First-principles data

When P-42m AgIn5Se8(001) on F-43m GaAs(100), fit 2 is calculated with r²SCAN+rVV10, the work of interfacial separation is 0.778 J m-2, the minimum interfacial distance is 2.51 angstrom and the interfacial dipole is -0.468 eV. When hexagonal BeO(10$\bar{1}$0) covered by MAX-phase Ti$_2$AlN(0001) is calculated with r²SCAN+rVV10, the minimum interfacial distance is 2.13 angstrom and the interfacial dipole is 1.54 eV. When cubic BAs(111)A covered by fcc Ag(111), lattice match 3 is calculated with r²SCAN+rVV10, the minimum interfacial distance is 2.25 angstrom and the interfacial dipole is 0.315 eV. We ran r²SCAN+rVV10 on Im-3m W(100) on R-3m BaGeF6(10-10) and found that its minimum interfacial distance is 2.15 angstrom and its interfacial dipole is 0.743 eV. When Ni$_2$Si deposited on GaP(110) is calculated with r²SCAN, the interfacial energy per unit area (γ$_{int}$) is 1.19 J m-2. We ran r²SCAN+rVV10 on cubic Ge(111) covered by tetragonal HfO$_2$(101), lattice match 2 and found that its work of interfacial separation is 1.04 J m-2, its minimum interfacial distance is 1.90 angstrom and its interfacial dipole is -1.03 eV. When hexagonal GaS(0001) covered by hexagonal PbI$_2$(0001) [4H polytype] is calculated with r²SCAN+rVV10, the work of interfacial separation is 0.168 J m-2, the minimum interfacial distance is 3.75 angstrom and the interfacial dipole is -0.00831 eV. We ran r²SCAN+rVV10 with HSE06 band edges on P42/mnm MgF2(100) on Cmce Ba5Sb4(100), fit 3 and found that its valence band step from Ba$_5$Sb$_4$ to MgF$_2$ is -6.80 eV and its conduction band step from Ba$_5$Sb$_4$ to MgF$_2$ is 2.12 eV. When F-43m AlP(110) on P4/nmm SrHCl(101) is calculated with r²SCAN+rVV10, the work of interfacial separation is 0.818 J m-2, the minimum interfacial distance is 1.68 angstrom and the interfacial dipole is 0.966 eV. When the delafossite PtCoO$_2$(01$\bar{1}$2)/orthorhombic BaB$_2$Se$_6$(001) contact is calculated with r²SCAN+rVV10 with HSE06 band edges (remark: this method failed a lab check: a barrier's change between two metals on one substrate), the n-type Schottky barrier is 1.97 eV and the p-type Schottky barrier is 0.615 eV. When the In$_x$Al$_{1-x}$P (x = 0.125)/GaP heterojunction, (001) orientation, at the in-plane lattice constant of GaP is calculated with HSE06 + SOC, the conduction band step from In$_{0.125}$Al$_{0.875}$P to GaP is 0.541 eV, the valence band step from GaP to In$_{0.125}$Al$_{0.875}$P is -0.416 eV, the calculated band gap of In$_{0.125}$Al$_{0.875}$P is 2.09 eV and the calculated band gap of GaP is 2.22 eV. When Er6Pd2Al in Immm is calculated with r²SCAN, the bulk modulus B$_0$ is 66 GPa.